Computed values

Compound  Symmetry  Method  Result
Ba2ZnAl2  Immm  r2SCAN meta-GGA  mean Bader charge (Ba) 1.09 e; mean Bader charge (Zn) -1.56 e; mean Bader charge (Al) -0.31 e
wurtzite BeS  P6<sub>3</sub>mc  r2SCAN meta-GGA  mean Bader charge (Be) 1.67 e; mean Bader charge (S) -1.67 e
HfNb2Mo  Immm  r2SCAN meta-GGA  mean Bader charge (Hf) 0.96 e; mean Bader charge (Nb) 0.04 e; mean Bader charge (Mo) -1.05 e
orthorhombic Rh<sub>2</sub>CeSi  Cmcm  r2SCAN meta-GGA  mean Bader charge (Ce) 1.56 e; mean Bader charge (Rh) -1.12 e; mean Bader charge (Si) 0.67 e
tetragonal Ag<sub>7</sub>MgBa<sub>2</sub>  P-4m2  r2SCAN meta-GGA  mean Bader charge (Ba) 1.29 e; mean Bader charge (Mg) 1.31 e; mean Bader charge (Ag) -0.55 e
hexagonal In<sub>3</sub>CoY<sub>8</sub>  P6<sub>3</sub>mc  r2SCAN meta-GGA  mean Bader charge (Y) 1.29 e; mean Bader charge (Co) -3.07 e; mean Bader charge (In) -2.43 e
cubic Ga<sub>6</sub>MnLa<sub>2</sub>  Fm-3m  r2SCAN meta-GGA  mean Bader charge (La) 1.39 e; mean Bader charge (Mn) 0.38 e; mean Bader charge (Ga) -0.53 e
WTeSe  C2/m  r²SCAN+rVV10  mean Bader charge (W) 0.92 e; mean Bader charge (Te) -0.33 e; mean Bader charge (Se) -0.59 e
triclinic C<sub>10</sub>H<sub>12</sub>N<sub>2</sub>O<sub>8</sub>S<sub>2</sub>  P-1  r²SCAN+rVV10  mean Bader charge (C) 0.21 e; mean Bader charge (H) 0.21 e; mean Bader charge (O) -1.21 e; mean Bader charge (N) -1.37 e; mean Bader charge (S) 3.95 e
Ta5Mo4Fe  P4/mmm  r2SCAN meta-GGA  mean Bader charge (Ta) 0.61 e; mean Bader charge (Mo) -0.58 e; mean Bader charge (Fe) -0.76 e
BaPa2Se5  I4/mcm  r²SCAN+rVV10  mean Bader charge (Ba) 1.48 e; mean Bader charge (Pa) 1.99 e; mean Bader charge (Se) -1.09 e
Mg2Hg2SF6  Fd-3m  r2SCAN meta-GGA  mean Bader charge (Mg) 1.80 e; mean Bader charge (Hg) 0.97 e; mean Bader charge (S) -0.34 e; mean Bader charge (F) -0.87 e
AgMgAsO4  I-4  r2SCAN meta-GGA  mean Bader charge (Ag) 0.68 e; mean Bader charge (Mg) 1.76 e; mean Bader charge (As) 2.83 e; mean Bader charge (O) -1.32 e
monoclinic Ni<sub>2</sub>Ba<sub>2</sub>Sb<sub>2</sub>N  C2/m  r2SCAN meta-GGA  mean Bader charge (Ba) 1.30 e; mean Bader charge (Ni) -0.04 e; mean Bader charge (Sb) -0.60 e; mean Bader charge (N) -1.33 e
rhombohedral CeSc<sub>3</sub>B<sub>4</sub>O<sub>12</sub>  R32  r²SCAN+U  mean Bader charge (Ce) 2.25 e; mean Bader charge (Sc) 2.18 e; mean Bader charge (B) 2.42 e; mean Bader charge (O) -1.54 e
tetragonal ZnPd<sub>2</sub>Hf  I4/mmm  r2SCAN meta-GGA  mean Bader charge (Hf) 1.72 e; mean Bader charge (Pd) -0.87 e; mean Bader charge (Zn) 0.03 e
orthorhombic AlAg<sub>4</sub>Mg  Amm2  r2SCAN meta-GGA  mean Bader charge (Mg) 1.58 e; mean Bader charge (Ag) -0.60 e; mean Bader charge (Al) 0.81 e
monoclinic Pt<sub>2</sub>Y<sub>6</sub>AsSe<sub>3</sub>  C2/m  r2SCAN meta-GGA  mean Bader charge (Y) 1.80 e; mean Bader charge (Pt) -2.23 e; mean Bader charge (As) -1.88 e; mean Bader charge (Se) -1.49 e
monoclinic TaFeO<sub>4</sub>  C2/m  r²SCAN+U  mean Bader charge (Fe) 1.97 e; mean Bader charge (Ta) 3.01 e; mean Bader charge (O) -1.24 e
cubic BiPdCe  F-43m  r²SCAN+rVV10  mean Bader charge (Ce) 1.50 e; mean Bader charge (Pd) -0.88 e; mean Bader charge (Bi) -0.63 e
MgZr5Ru4  P4/mmm  r2SCAN meta-GGA  mean Bader charge (Mg) 1.31 e; mean Bader charge (Zr) 1.24 e; mean Bader charge (Ru) -1.67 e
K3GdF6  P21/c  r2SCAN meta-GGA  mean Bader charge (K) 0.90 e; mean Bader charge (Gd) 2.30 e; mean Bader charge (F) -0.83 e
tetragonal Sc<sub>4</sub>La  I4/m  r2SCAN meta-GGA  mean Bader charge (La) -0.18 e
trigonal GaNiTeO<sub>6</sub>  P-31c  r²SCAN+U  mean Bader charge (Ni) 1.46 e; mean Bader charge (Ga) 2.02 e; mean Bader charge (Te) 3.41 e; mean Bader charge (O) -1.15 e